Co3Y2 (space group Cmce, No. 64), spin-restricted | r2SCAN+rVV10 | formation energy from the elements 0.07 eV atom⁻¹
Gd3Si2O8Br (space group Ima2, No. 46) | r²SCAN | magnetic moment 0.00 μ_B/atom
W2CuYO8 (space group P2/c, No. 13) | HSE06, of the electrons alone, at long wavelengths | optical anisotropy Δn 0.221 | index of refraction 2.137
Ba3SbBO3 (space group P63/mmc) | r²SCAN | bulk modulus K 48 GPa
OsCoMn6(131) (space group Cmmm, No. 65) | r²SCAN | workfunction 4.00 eV
Zr4HfC4 (space group I4/m, No. 87) | r²SCAN | magnetic moment 0.00 μ_B/atom
TlNaK2O3 (space group P21/c, No. 14), gap: HSE06, wavelength: 250, thickness: 500 | an independent-particle absorption spectrum (r2SCAN, shifted to HSE06's gap) | calculated absorption onset offset E_onset − Eg 0.03 eV | refractive index n (λ = 250 nm) 1.46 | optical anisotropy Δn (250 nm) 0.286
LaBiMn4O12 (space group P-31m), temperature: 300 | Boltzmann equation in the hybrid HSE06 | average fractional linewidth Γ/ω at room temperature from the HSE06 phonon BTE 0.87 % | wave-like tunneling fraction of κL at room temperature from the Boltzmann transport equation with HSE06 3.83 %
ZrAgZn (space group P63/mmc) | r²SCAN | magnetic moment 0.00 μ_B/atom
GaFe15Ge4 (space group P4/mmm, No. 123) | r2SCAN+DMFT at 600 K with a fixed double counting, paramagnetic, with an assumed rate for phonons | electrical resistivity at 600 K from dynamical mean-field theory 110 micro-ohm cm | DMFT thermopower in the paramagnetic state at 600 K -5 μV K⁻¹
AuCs3Ge4(100) (space group Pmmn, No. 59) | r²SCAN | surface energy per unit area 0.30 J/m^2
gamma-diindium trisulfide (space group P-3m1, No. 164) | HSE06+D3 | formation energy from the elements -0.69 eV atom⁻¹; vs measured: In2S3 (SOL-A): formation enthalpy = -85 kcal/mol (298 K)
AlSc3O6 (space group R-3, No. 148) | HSE06, on the structure from r2SCAN0, of the electrons alone, at long wavelengths | n_HSE06 1.935 | HSE06 birefringence 0.016
ordered HoTe0.2S0.8 (space group R-3m, No. 166) | r2SCAN+rVV10 | shear modulus of elasticity 47 GPa | modulus of elasticity in tension 123 GPa
Sc3Ti5N8 (space group R-3m), spin-orbit: if heavy | r²SCAN | phonon-limited resistivity at room temperature along the most conductive direction (r2SCAN, with any spin-orbit correction) 22.91 micro-ohm cm | ρ_max/ρ_min over directions (r2SCAN, SOC-corrected where applicable) 1.04 | phonon contribution to the resistivity at 77 K from Ziman's formula with the r2SCAN functional and any spin-orbit coupling (SOC) correction 1.81 micro-ohm cm | temperature coefficient of resistivity (TCR) due to electron-phonon scattering at room temperature 0.452 % per K | r2SCAN Drude scattering time τ of electrons at room temperature, including any SOC correction 7.6 fs | bare plasma frequency from the r2SCAN functional, after any correction for spin-orbit effects 5.26 eV
NbZr3C4 (space group R-3m, No. 166) | r²SCAN | formation energy from the elements -0.92 eV atom⁻¹
Y5PbTe4 (space group Immm, No. 71) | r2SCAN+rVV10 | shear modulus of elasticity 33.2 GPa | modulus of elasticity in tension 85 GPa
CaMoO3 (space group Pnma) | r2SCAN+U+rVV10 | mass density 5.14 g/cc | E_compound − E_competing phases 6 meV per atom; vs measured: density = 5.171 g/cm³ (perovskite type, X-ray cell volume)
V3SCl7(0001) (space group P3m1, No. 156) | r2SCAN+rVV10 | surface energy per unit area 0.13 J/m^2
InMgLi (space group P63/mmc, No. 194) | r2SCAN+rVV10 | formation energy from the elements -0.20 eV atom⁻¹
caesium tetraiodomercurate (space group P21/m, No. 11) | r2SCAN, of the electrons alone, at long wavelengths | optical anisotropy Δn 0.074 | index of refraction 1.892
InGa3O6 (space group Cm) | DD-r2SCANH with spin-orbit coupling | calculated band gap 4.93 eV; vs measured: (In0.25Ga0.75)2O3 (alloy): band gap = 4.55 eV (PLD film)
V4MgO10 (space group P-1, No. 2) | r2SCAN+U | mass density 3.54 g/cc | E_compound − E_competing phases 17 meV per atom
ZnBa2S3 (space group Pnma, No. 62) | r2SCAN+rVV10 | mass density 4.57 g/cc | E_compound − E_competing phases -26 meV per atom | E_coh per atom 4.54 eV atom⁻¹; vs measured: density = 4.5 g/cm³ (orthorhombic, experimental)
In3GaSb4 (space group P-43m) | r2SCAN+rVV10 | bulk modulus K 48 GPa
In3Cu2Y3 (space group P-62m, No. 189) | r²SCAN | mass density 6.68 g/cc | E_compound − E_competing phases 49 meV per atom | E_coh per atom 3.90 eV atom⁻¹ | density of states at the Fermi level 0.52 per eV per atom
BeZn3S4 (space group I-42m, No. 121) | r²SCAN | mean atomic volume 18.2 Å^3/atom
Ga2Mg3La(30-31) (space group P6/mmm, No. 191) | r²SCAN | surface energy per unit area 0.89 J/m^2
TaSn2 (space group Fddd) | r²SCAN | formation energy from the elements 0.01 eV atom⁻¹
NbO5As (space group P4/n, No. 85) | r²SCAN | shear modulus of elasticity 54 GPa | modulus of elasticity in tension 124 GPa
Th2Ge (space group I4/mcm, No. 140) | the Boltzmann equation for a metal (r2SCAN, scaled by Ziman's formula, with PBEsol's spin-orbit correction) | phonon contribution to the resistivity at 77 K from Ziman's formula with the r2SCAN functional and any spin-orbit coupling (SOC) correction 5.48 micro-ohm cm
CdLi2I4 (space group I-42m, No. 121) | r2SCAN+rVV10 | magnetic moment 0.00 μ_B/atom